Simulation summary

When an O atom (bonded to 2 In and 2 Zn; 3.88 Å from the defect) at an O vacancy holding one H (charge +1; as H on metal; the missing O was bonded to 2 In and 2 Ga; nearest metals Ga at 1.9 Å, In at 2.2 Å, Ga at 2.6 Å, In at 2.8 Å and In at 3.5 Å) in a-InGaZnO4 model prepared by cooling at 270 K/ps is calculated with DFT (r2SCAN) (remark: not checked against measurements; a learned potential made the glass; without the cell's charged background, about 0.2 eV higher per unit of positive charge; with the core hole its sign may differ), the initial-state ΔBE(O 1s) vs. the O mean in the defect-free film is -0.16 eV and the initial-state O 1s core-level shift (CLS) from the same atom's binding energy in the pristine structure is -0.07 eV.